First-principles data

Calculations on 4H-germanium ((0001) plane strained biaxially by -2%) with Tersoff (force field) yield a strain energy of 10.81 meV per atom and an avg. in-plane stress (+ = tension) of -3.945 GPa.